crystal  symmetry  case  functional  remark  result
BF₂* dissociation to BF* + F* at the (110) surface of tungsten  -  -  optB88-vdW//rev-vdW-DF2  not checked against measurements  reaction energy for separately adsorbed reactants and products -0.53 eV
amorphous In₂O₃ (a-In₂O₃)  -  metal atom (of those within 4 Å) whose 1s level changes most at an O vacancy (charge +2)  HSE06 ΔSCF on r2SCAN geometries  not checked against measurements; a learned potential made the glass; without the cell's charged background, about 0.2 eV higher per unit of positive charge; some sites aren't minima in HSE06; some sites include a lasting rearrangement of the glass  average In 3d binding energy shift for 16 sites occupied by In, with respect to the In average in the defect-free film 0.43 eV; lower end of the range of In 3d binding-energy shifts ΔEb at 16 In sites (zero at the In mean of the film without defects) -0.17 eV; maximum ΔEB(In 3d) over 16 In-occupied sites, referenced to the mean for In in the defect-free film 0.90 eV; avg. ΔBE(In 3d) (3 sites bonded to 4 O, vs. mean In BE of the defect-free film) 0.37 eV; avg. ΔBE(In 3d) (13 sites bonded to 5 O, vs. mean In BE of the defect-free film) 0.44 eV
diamond (C)  -  point defect Alᵢ  HSE06  a lower state may be missing; not converged with the cell's size; the host's gap may be too narrow; this method missed its lab check  (0/-) charge transition level above the VBM 2.40 eV; (0/-) charge transition level below the CBM 2.90 eV; (-/2-) charge transition level above the VBM 4.54 eV; (-/2-) charge transition level below the CBM 0.76 eV
h-BN  -  point defect Va(B), at the measured lattice, charge -1, spin 1, about D3h symmetry, nucleus: B with 3 N at 1.44 to 1.45 Å, 3.77 Å from the atom with the most spin, mean of 6 alike  HSE06  in a test radical the isotropic part was over 25% off the all-electron value  isotropic hyperfine parameter a for ¹¹B 2.41 MHz; A_dip(¹¹B) (A∥ = A_iso + 2A_dip) 0.45 MHz
LaAl  Cmcm  r2SCAN structure, axes c < b < a  r2SCAN with spin–orbit coupling + Boltzmann transport with a constant mean free path  the same calculation in r2SCAN missed its lab check; so anisotropic that a polycrystal's value can lie far from the mean  ordinary Hall effect (OHE) coefficient in a weak a-axis magnetic field at 295 K (negative for electrons) -12.8 ×10⁻¹⁰ m³/C; ordinary low-field Hall coefficient RH for B ∥ b at 295 K (negative for electrons) 14.8 ×10⁻¹⁰ m³/C; ordinary weak-field Hall coefficient at 295 K with the field along the c axis (negative for electron-like carriers) -15.5 ×10⁻¹⁰ m³/C; ordinary Hall coefficient R0 in the weak-field limit at 295 K, averaged over directions (negative for electron-like carriers) -4.48 ×10⁻¹⁰ m³/C
pristine Ru(0001)  -  reaction Ru(tmm)(CO)3 → C7H5O3Ru* + H* (by C-H scission; Ru(tmm)(CO)3 = tricarbonyl(trimethylenemethane)ruthenium) at a full inhibitor layer of ethanol (bound by EtOH → C2H5O* + ½ H2; 5.7 per nm²), less one molecule per cell,, in-plane cell area 1.57 nm²  rev-vdW-DF2//r2SCAN+rVV10  not checked against measurements; no path to this product was searched; the inhibitors move aside, over an unknown barrier  ΔE, separated reactants → adsorbed products -1.90 eV
F atom loss from gaseous RhF₂ to form RhF  -  -  r2SCAN-D4//ωB97X-D3(BJ)  not checked against measurements; an electronic state is unsure  BDE(0 K) 4.61 eV
gas-phase dissociation Rh(MeCp)(C2H4)⁻ → Rh(C2H4) + MeCp⁻  -  -  ωB97M-V//ωB97X-D3(BJ)  not checked against measurements  E_diss at 0 K 2.49 eV
amorphous InGaZnO₄ (a-InGaZnO₄)  -  In atom (bonded to 6 O; 3.16 Å from the defect) at an O vacancy holding two H (charge +2; as one H on metal and a hydroxyl; the missing O was bonded to 3 In and 1 Zn; nearest metals In at 2.0 Å, In at 2.3 Å, In at 2.4 Å, Zn at 2.4 Å and Zn at 3.0 Å)  r²SCAN  such values missed their lab check, which had only other elements; a learned potential made the glass  C_Q (e²qQ/h) of ¹¹⁵In -140 MHz; electric field gradient asymmetry parameter 0.68
reaction Ti(N(CH3)2)* → Ti(CH3NCH2)* + H* on Si-terminated C54-TiSi2(111)  -  -  rev-vdW-DF2  this method puts whole depositions too far uphill  reaction energy for separately adsorbed reactants and products 0.48 eV
reactant complex of the gas-phase reaction Ru(C2H5)Cp(CO) + Si(OH)(NH2)3 → RuH(OSi(NH2)3)(C2H5)Cp(CO)  -  singlet; second reactant: a molecular model of a silanol on nitride; surface modeled: silicon nitride  ωB97M-V//ωB97X-D3(BJ)  not checked against measurements  H(298 K) − ΣH(free reactants, 298 K) -57.7 kJ/mol
polar orthorhombic Hf₀.₅Zr₀.₅O₂ (space group 29) with cation-site Sr at 6.25% and compensating O vacancies on 3.12% of the O sublattice  -  cell and ions relaxed to zero stress, single Hf₁₅Zr₁₅Sr₂O₆₂ SQS cell  r²SCAN  not checked against measurements  isotropic aggregate bulk modulus, (KV + KR)/2 193 GPa; arithmetic mean of the Voigt and Reuss shear moduli 95 GPa
rhombohedral AlF₃  -  point defect O(F)  DD-RSH-CAM  this method missed its lab check on levels  emission FWHM at 300 K for hole capture in charge state -1 1.02 eV
pristine Cu(111)  -  reaction RuCp2 → C10H9Ru* + H* (by C-H scission; RuCp2 = bis(cyclopentadienyl)ruthenium) at a full inhibitor layer of pyridine (bound by pyridine → C5H4N* + ½ H2; 4.7 per nm²), less one molecule per cell,, in-plane cell area 1.48 nm²  optB88-vdW//r2SCAN+rVV10  not checked against measurements  apparent barrier (transition state vs. separated reactants) 1.28 eV; reaction barrier from the adsorbed state 2.09 eV; shift of the transition-state energy by the inhibitor, inhibited less uninhibited surface, each at its best site 0.88 eV; ΔE, separated reactants → adsorbed products 0.55 eV
the second intermediate in the aqueous cleavage of the Si-O bond of SiF3-OSiH3 (a cluster model of SiO2) by acid hydrolysis with H3O⁺  -  3 further explicit waters, etchant at 1 mol/L, associative path; at this point: adduct  B3LYP-D4/C-PCM  -  Si–O distance to the leaving group 1.685 Å
NH₃ on am-HfO₂ with a surface OH concentration of 6.7×10¹⁴ cm⁻²  -  molecular adsorption, coverage 0.84 nm⁻²  RPA+rSE@PBEsol//r2SCAN+rVV10  not checked against measurements; one small patch, and a learned potential made the glass  E_ads (negative for stable adsorption) -1.06 eV
amorphous In-Ga-Zn-O (In:Ga:Zn = 1:3:6)  -  O atom (neighbours Ga at 1.86 Å (which has 4 O), Zn at 1.95 Å (4 O), Zn at 2.00 Å (3 O), Zn at 2.24 Å (4 O); 2.69 Å from the defect) at an O vacancy (charge 0; the missing O was bonded to 4 Zn; nearest metals Zn at 1.6 Å, Zn at 1.7 Å, Zn at 1.8 Å, Zn at 1.9 Å and Zn at 2.7 Å), broadening of 1 eV, energy axis shifted so the ZnO peak matches experiment  r2SCAN with half a core hole  such values missed their lab check; a learned potential made the glass  leading-edge position of the O K-edge XAS at σ_abs = 0.25 Mb 531.89 eV; center of mass of the O K-edge XAS spectrum between 528 and 548 eV 538.75 eV; oxygen K-edge absorption peak energy (1st of 3 peaks) 535.6 eV; energy position of oxygen K-edge XANES peak 2 of 3 537.9 eV; O K-edge photoabsorption peak location (no. 3 of 3) 542.3 eV
wurtzite-type Zn₀.₆₇Mg₀.₃₃O containing 8.33 at.% substitutional selenium on an anion basis  -  cell and ions relaxed to zero stress, single Zn₃₂Mg₁₆O₄₄Se₄ SQS cell  r2SCAN+rVV10  this method missed its lab check  high-frequency dielectric constant perpendicular to the c axis 3.98; electronic contribution-only relative permittivity ε∞,33, 3 ∥ c 4.12
amorphous indium gallium oxide with an atomic In:Ga ratio of 1:2  -  O atom (bonded to 1 In and 2 Ga; 2.91 Å from the defect) at interstitial H (charge -1; as a hydroxyl; nearest metals Ga at 2.5 Å, In at 2.6 Å, Ga at 2.6 Å, In at 2.8 Å and Ga at 2.9 Å)  r²SCAN  such values missed their lab check; a learned potential made the glass; metals trap two of the electrons, and in HSE06 such forms are almost never as stable as charge +1; includes a lasting rearrangement of the glass  ¹⁷O quadrupolar coupling constant C_Q 4.76 MHz; electric field gradient asymmetry parameter 0.68
gas-phase dissociative electron attachment e⁻ + ZrCp(NH2) → Zr(NH2) + Cp⁻  -  -  CCSD(T)//ωB97X-D3(BJ)  not checked against measurements; a ground state's spin is unsure  thermochemical reaction threshold ΔE(0 K) 2.69 eV
pseudomorphic Os on Ag(110)  -  -  r2SCAN+rVV10  this method missed its lab check on wetting; two layers have merged into one denser, buckled layer  energy change per atom on transferring metal from its unstrained bulk to monolayer 3 0.84 eV
gas-phase dissociative ionization e⁻ + AlCl(NMe3) → AlCl⁺ + NMe3 + 2 e⁻  -  -  ωB97M-V//ωB97X-D3(BJ)  not checked against measurements  thermochemical reaction threshold ΔE(0 K) 9.88 eV
Si–N bond cleavage in the silicon oxynitride cluster model Si(OSiH₃)₂(OH)-NHSiH₃ by HF₂⁻ in aqueous solution  -  associative attack at 1 molar etchant, with 3 more water molecules included explicitly  r2SCAN-D4/SMD//B3LYP-D4  this method missed its lab check; a lower path may exist; ωB97M-V's Si-N barriers are far below those from measured etch rates  Gibbs free energy of activation ΔG‡ at 25 °C for the greatest climb from the reactants or any previously reached minimum 49.6 kJ/mol; log₁₀(k_TST/s⁻¹) per bond (25 °C, [etchant] = 1 M) 4.1
interstitial F at the (110) twin boundary in MnP-type NiSi  -  one solute atom per 0.68 nm²  RPBE  not checked against measurements; the fracture surfaces are metastable  change in Griffith work of interfacial separation per solute atom (Rice-Wang, negative if embrittling), solute at the energetically preferred site on either fracture surface -3.96 eV
interstitial Ba atom in amorphous hydrogenated silicon nitride, a-SiN:H, containing 20 at.% H  -  total cell charge +1, mean over cells of the lowest-energy site  r²SCAN  the glass is a bond-switching model; charge or spin leaves the guest in some cells  Bader charge on the Ba atom 1.52 e; total magnetisation 1 Bohr magnetons
gas-phase reaction MoO2Cl2 → MoOCl2 + O  -  -  PBE0-D3(BJ)  not checked against measurements  enthalpy of reaction at 298 K 571.6 kJ/mol; reaction entropy change, ΔSr, at 298 K and 1 bar 160 J/(mol K)
isolated neutral Al–Ir diatomic system  -  lowest state found, head-on (180° c.m. scattering), c.m. energies  scalar-relativistic r2SCAN  not checked against measurements  minimum interatomic separation R_min in a collision at 300 eV 0.792 Å; minimum interatomic separation R_min in a collision at 1000 eV 0.560 Å; minimum interatomic separation R_min in a collision at 3000 eV 0.3904 Å
tetragonal SrTiO₃  -  point defect Cu(Ti), charge -2, spin 1/2, about C1 symmetry, nucleus: O with 1 Ti at 1.80 Å, 1 Cu at 2.07 Å and 4 Sr at 2.60 to 2.87 Å, 2.07 Å from the atom with the most spin  r2SCAN on HSE06 geometries  some of the distortion may be the host's own; in a test radical the isotropic part was over 25% off the all-electron value  a_iso(¹⁷O) -21.8 MHz; uniaxial hyperfine constant b of the oxygen-17 nucleus (A∥ = a + 2b) -5.87 MHz
clean Ge(100)-p(2×2) with buckled dimers  -  Mo atom (bonded to 2 O and 2 Cl, and to Ge of the surface) of intact adsorbed MoO2Cl2, 0.78 nm⁻² coverage  r2SCAN on r2SCAN+rVV10 geometries  -  Q_Bader of Mo (ground state) 2.14 e
hydrogenated amorphous silicon carbide (SiC:H) with 42% H (modelled as Si40C44H60)  -  one CH4 molecule, at one cell's bottleneck, centred 1.1 Å from the nearest atom of the undisturbed glass, closest contact H to H 1.73 Å  rev-vdW-DF2 on r2SCAN+rVV10 geometries  not checked against measurements; the glass is a bond-switching model  permeation activation energy EP (maximum along the most favorable pathway through the glass, measured from the free gas) 2.80 eV; percolation barrier for diffusion through the glass, measured from the deepest site 2.28 eV
gaseous IrOBr3  -  name: tribromooxoiridium  ωB97M-V//ωB97X-D3(BJ)  -  E(cation//cation) − E(cation//neutral) -0.20 eV; E(anion, optimized) − E(anion, neutral geometry) -0.75 eV
amorphous indium zinc oxide with an atomic In:Zn ratio of 1:3  -  In atom (neighbours O at 2.15, 2.20, 2.23, 2.31, 2.31 and 2.42 Å; nearest metal Zn at 2.99 Å; 2.22 Å from the defect) at an O vacancy (charge +1; the missing O was bonded to 1 In and 3 Zn; nearest metals Zn at 1.9 Å, Zn at 2.0 Å, Zn at 2.1 Å, In at 2.2 Å and Zn at 3.1 Å)  r²SCAN  a learned potential made the glass; it may ionize in a larger cell; this form is never the stable one in HSE06  atomic s spin population ρs in the PAW sphere 0.010 electrons; atomic p spin population (PAW sphere) 0.010 electrons; d-orbital spin population in the atom's PAW sphere 0.006 electrons